We ran HSE06 on Ru substituting for Mg (Ru_Mg) (4-fold site) in hexagonal magnesium boron nitride (1 in every 18 substituted) (remark: doubtful) and found that its calculated widest band gap in the vicinity of the Fermi level is 1.795 eV.